* a-InGaZnO4 (low density, 5.53 g/cc), In atom (with a share of the trapped electrons; neighbours O at 2.18, 2.18, 2.22, 2.28 and 2.46 Å; nearest metal Zn at 2.89 Å; 3.85 Å from the defect) at interstitial H (charge -1; as a hydroxyl; nearest metals Ga at 2.3 Å, Zn at 2.4 Å, Zn at 2.7 Å, Ga at 2.8 Å and In at 2.9 Å): LAK on r2SCAN geometries (remark: such values missed their lab check, which had only other elements; a learned potential made the glass; metals trap two of the electrons, and in HSE06 such forms are almost never as stable as charge +1) ¹¹⁵In NMR quadrupolar coupling parameter C_Q 205 MHz, η (EFG) 0.25
* amorphous-phase Ga2O3, O atom (bonded to 3 Ga; 2.74 Å from the defect) at interstitial H (charge +1; as a hydroxyl; nearest metals Ga at 2.4 Å, Ga at 2.5 Å, Ga at 3.0 Å, Ga at 3.3 Å and Ga at 3.4 Å): r2SCAN (remark: such values missed their lab check; a learned potential made the glass) C_Q(¹⁷O) 4.02 MHz, η (EFG) 0.33
* vapor-phase elimination of atomic F from CoHF2 to give CoHF: B2GP-PLYP-D3(BJ)//ωB97X-D3(BJ) (remark: not checked against measurements; spin-contaminated) dissociation energy at 0 K 3.33 eV
* V_O containing one H in amorphous In_1Ga_3Zn_2O_x, mean over sites: r2SCAN (remark: a learned potential made the glass; not checked against measurements) minimum one-step migration barrier of H from a metal cation to a lattice oxygen, giving OH, in the +1 charge state 1.22 eV, lowest Em for one H jump from metal to metal, charge +1 1.68 eV
* reaction SiCl* + H* → HCl* + Si* on Co/Si-terminated CoSi(100) precovered with 16.2 Si per nm², 1.17 nm² cell: RPBE//rev-vdW-DF2 (remark: the surface itself rearranges; the layer rearranges into a lower form than its reference; an adsorbed state may be short-lived; the barrier may be far too high, as the path may not begin at the reactant's lowest pose; the layer is metastable) Ea relative to separately adsorbed reactants 2.41 eV
* 8-formula-unit anatase TiO2 cell containing 1 substitutional Al_Ti and 1 interstitial Li_i, lowest arrangement found, stress-free, space group P222, the ideal anatase cell's axes a ≤ b, single domain at 0 K and fixed strain: PBEsol (remark: the same calculation in r2SCAN+rVV10 missed its lab check) directionally averaged static relative permittivity εr 53.4, static dielectric tensor component εaa 63.9, b-axis static k value 63.9, εc(0) 32.6
* hydrogen interstitial (H_i) in a-In-Ga-Zn-O with In:Ga:Zn = 3:1:1: r2SCAN (remark: a learned potential made the glass; the activation energy is too high, to judge by measurements) standard deviation over samples of the long-range migration barrier from the deepest site, charge +1 0.13 eV
* periclase (magnesium oxide), Sn_{Mg} defect, neutral: r2SCAN + T-matrix and Boltzmann transport (remark: this method missed its lab check) defect concentration for a 10% reduction in lattice thermal conductivity at room temperature 1.7e+19 cm^-3, defect concentration for a 50% reduction in lattice thermal conductivity at room temperature 2.5e+20 cm^-3
* splitting of CH2NH* into co-products CH2* and NH* on the (111) face of copper: RPBE//rev-vdW-DF2 (remark: not checked against measurements) reaction energy with each species adsorbed separately 1.18 eV
* transition structure for the gas-phase conversion of MoOF4 and Si(NH2)4 into MoO(NH2)F3 and SiF(NH2)3, singlet path; second reactant: a molecular model of an amino group; surface modeled: silicon nitride: ωB97X-D3(BJ) imaginary frequency ν‡ (absolute value) 191 cm-1, Hirshfeld charge of the first reactant fragment -0.08 e
* the reaction acac* → CH3C(O)CC(CH3)O* + H* on Al/Ni-terminated NiAl(110), acac: acetylacetonate: harmonic transition-state theory on optB88-vdW//rev-vdW-DF2 (remark: the same calculation in rev-vdW-DF2 missed its lab check on barriers) log10(kf/s⁻¹) at 200 °C 5.4, log10(kf/s⁻¹) at 300 °C 6.6, log10(kf/s⁻¹) at 400 °C 7.4, log10 of the reverse reaction rate per site in s⁻¹ at unit coverages and 300 °C 7.1
* RuSi (ruthenium monosilicide) (#221): r2SCAN Bader charge of Ru (on the site beside 8 Si and 6 Ru) -0.82 e, Bader charge of Si (on the site beside 8 Ru and 6 Si) 0.82 e
* SiH3F* → SiH2F* + H* on the Si-terminated TaSi2(10-12) surface: optB88-vdW//rev-vdW-DF2 (remark: the same calculation in rev-vdW-DF2 missed its lab check) ETS − EIS, with the adsorbed reactant as initial state 0.09 eV, apparent activation barrier, referenced to the gas-phase reactant -0.74 eV
* reaction SiC* → C* + Si* on Al-terminated γ-TiAl(110): RPBE//rev-vdW-DF2 ETS − EIS, with the adsorbed reactant as initial state 0.75 eV
* crystalline InAs (F-43m) containing 6.25 Be_In impurities per hundred In sites (1.1×10²¹ cm⁻³), periodic array of neutral dopants, at the undoped r2SCAN+rVV10 lattice, no spin-orbit coupling: r2SCAN (remark: the same calculation in HSE06 missed its lab check) absorption-edge blueshift 0.615 eV, hole optical effective mass 0.518 m0, Drude plasma frequency 1.72 eV
* AlN(0001) with three NH2 and one NH3 per four surface Al atoms, reaction N-H* + Hf(MeCp)2Me2 → N-Hf(MeCp)2Me* + CH4 (with that N pulled off the surface in the product's settled form, so that the unit has no bond to the surface; Hf(MeCp)2Me2 = dimethylbis(methylcyclopentadienyl)hafnium), 1.00 nm² cell, gas at 10 Pa: transition-state theory on rev-vdW-DF2//r2SCAN+rVV10 (remark: not checked against measurements; a product has no bond to the surface, and might desorb; the polar slab has an unscreened field) Arrhenius activation energy of the gaseous product's desorption step, 250 °C 0.12 eV, log10 of the desorption rate constant of the gaseous product in s⁻¹ at 250 °C 11.9
* reaction ClNO(g) + e⁻ → NO⁻(g) + Cl(g): r2SCAN-D4//ωB97X-D3(BJ) (remark: not checked against measurements) thermodynamic threshold (T = 0 K) 1.61 eV
* C (Fd-3m), O on C's site, charge -1, 1 unpaired electron, no free-carrier scattering, 1e20 defects/cm³: HSE06 (partly with r2SCAN force constants) + T-matrix and Boltzmann transport (remark: the same calculation in r2SCAN missed its lab check on dopants that give free carriers; leaves out scattering by the defect's spin or reorientation; rough, as its spin state depends on the k-points) relative decrease in lattice thermal conductivity κL at room temperature 70 %, extra thermal resistivity at room temperature 0.91 m K/kW
* third transition state in the aqueous cleavage of the Ge-H bond of GeH(GeH3)(OH)-H (a cluster model of germanium) by F⁻, 3 further explicit waters, etchant at 1 mol/L, associative path; at this point: H transfer: B3LYP-D4/C-PCM d(Ge–H) for the bond to the leaving group 3.388 angstrom, imaginary frequency (absolute value) 1028 cm-1
* D1a WNi4, r2SCAN structure: r2SCAN + Boltzmann transport with a constant mean free path (remark: not checked against measurements) orbital contribution to the transverse MR ratio (3-axis avg., B·λ = 100 T·nm) 0.93 %, orbital contribution to the transverse MR ratio (3-axis avg., B·λ = 1000 T·nm) 26 %, orbital contribution to the longitudinal magnetoresistance at Bλ = 100 T nm, averaged over x, y and z 0.41 %, orbital contribution to the longitudinal magnetoresistance at Bλ = 1000 T nm, averaged over x, y and z 16 %
* zinc-blende gallium antimonide (#216), Ru_{i} defect: r2SCAN+rVV10 with HSE06 band edges (remark: an unsure finite-size correction; a lower state may be missing; the guest may have taken a host atom's site) E_ZPL (electron capture, initial charge +1) 0.65 eV, lattice reorganization energy λ (e⁻ capture, initial q = +1) 0.16 eV, 300 K emission peak width (FWHM) for capture of a CBM electron by the +1 charge state 0.22 eV
* one Rh atom on free-standing pristine monolayer 1H-MoTe2: HSE06+rVV10 on r2SCAN+rVV10 geometries (remark: not checked against measurements; a trap on the path costs more to leave) trans-sheet penetration energy barrier measured from the as-landed position 0.98 eV
* gaseous LaCl2(NEtMe)⁺, doublet, cation of: dichloro(ethylmethylamido)lanthanum: ωB97X-D3(BJ) zero-point energy EZP 3.017 eV
* heavily boron-doped β-Ga2O3 (C2/m) with dopants occupying 4.17% of the gallium sites (1.6×10²¹ atoms/cm³), periodic array of neutral dopants, site beside 4 O, at the undoped r2SCAN lattice, site symmetry m, no spin-orbit coupling: LAK on r2SCAN geometries (remark: not checked against measurements; another form is close in energy, and other methods may prefer it) host-band free-carrier count per dopant 0.00
* NiCl2(10-14), reaction Ni* + 2 Cl* + PF3(g) → Ni vacancy + NiCl2(PF3)(g) at a top Ni atom (originally bonded to 5 Cl), 1.44 nm² cell: ωB97M-V//r2SCAN+rVV10 (remark: not checked against measurements; another spin state is close in energy) energy of the overall reaction per atom removed 3.01 eV
* Sr–Re pair (neutral atoms, isolated), lowest electronic state found, relative to the separate atoms: scalar-relativistic MP2 (remark: not checked against measurements; lacks spin-orbit coupling, which matters here) energy relative to the separated atoms at R = 2 Å 2.437 eV, energy relative to the separated atoms at R = 2.2 Å 1.509 eV, energy relative to the separated atoms at R = 2.4 Å 1.325 eV, energy relative to the separated atoms at R = 2.6 Å 0.635 eV
* GeAsSe (Pnna), P on Se's site: r2SCAN+rVV10 net atomic charge of P from Bader analysis, defect charge state +1 -0.21 e, net atomic charge of P from Bader analysis, defect charge state 0 -0.35 e, net atomic charge of P from Bader analysis, defect charge state -1 -0.57 e
* Si-C cleavage by HF2⁻(aq) in Si(OH)3-C(SiH3)3 (cluster model for SiC or SiCO), 3 further explicit waters, etchant at 1 mol/L, associative path: ωB97M-V/SMD//B3LYP-D4 (remark: this method missed its lab check; the change with temperature is unreliable) Gibbs free energy of activation ΔG‡ at 80 °C for the greatest climb from the reactants or any previously reached minimum 94.2 kJ/mol, log10 of the pseudo-first-order Eyring rate constant per bond in s⁻¹ at 80 °C and 1 mol/L etchant -1.1
* the Al adatom on Al/Li-terminated L12 Al3Li(111), top atoms shifted to the lowest form found in the cut's own cell: RPBE (remark: the same calculation in r2SCAN missed its lab check on pure metals' adatoms; its lowest form is Al on Li's site plus Li adatom; this form of the face wouldn't be stable in equilibrium) Em∥, migration barrier in the [10-1] direction 0.87 eV, E_f + Em, diffusion ∥ [10-1], stoichiometric, 300 °C 1.29 eV, migration energy barrier Em along [10-1] with respect to the path's lowest metastable configuration 0.66 eV, migration barrier across [10-1] 0.87 eV, activation energy for diffusion perpendicular to [10-1] (formation + migration), stoichiometric crystal at 300 °C 1.29 eV, diffusion barrier across [10-1] measured from the lowest-energy metastable state on the pathway 0.66 eV
* Ge in place of one Si atom 2.5 Å below the Si-terminated tetragonal MoSi2(112) surface: BEEF-vdW on rescaled rev-vdW-DF2 geometries (remark: the same calculation in rev-vdW-DF2 missed its lab check on pure metals) substitutional formation energy E_form (Ge supplied by solid germanium, Si removed to solid silicon) 0.82 eV, solute segregation energy (zero at the corresponding site 4.4 Å deep, negative where this site is more stable) 0.13 eV
* Sc-doped monoclinic ZrO2 (P21/c) with Sc on 6.25% of cation sites and charge-compensating vacancies on 1.56% of O sites, clamped to the polar phase's (111) plane at 0% biaxial strain, in its own lowest orientation, one quasi-random Zr30Sc2O63 cell: r2SCAN (remark: not checked against measurements; the monoclinic phase is strongly distorted) mean strain-clamped static permittivity, electronic plus ionic 27.6, strain-clamped static permittivity along the film normal, long axis at ~55° and twofold axis at ~55° to the normal, normal within its acute angle 23.1, tr(ε∞)/3 4.80, lowest eigenvalue of the clamped static dielectric tensor 17.6, ε2^S (static, ε1^S ≤ ε2^S ≤ ε3^S, principal values) 25.4, highest principal static relative permittivity at constant strain 39.8
* dissociative electron capture by gaseous MoO2(OH)2 to form the MoO2(OH)⁻ anion and neutral OH: CCSD(T)//ωB97X-D3(BJ) (remark: not checked against measurements; some of this molecule's thresholds have a large triples correction) thermodynamic threshold (T = 0 K) 2.65 eV